Computed values

We ran DFT (r2SCAN) on the point defect Bi_Mn (12-fold site) in tetramanganese nitride [Pm-3m, no. 221] (12.5% Bi-doped) and found that its electronic density of states near the Fermi level (within about 0.4 eV) is 0.597 states/eV per atom, its electron spin polarization in an energy window around E_F is -2.83 %, its total spin magnetic moment of the cell is 20.88 Bohr magnetons and its maximum site-projected spin moment is 3.438 Bohr magnetons.
We ran r2SCAN+rVV10+SOC on a neutral Rh vacancy in RhZnSb [F-43m] (24-atom cell) and found that its electronic density of states near the Fermi level (within about 0.4 eV) is 0.525 states/eV per atom.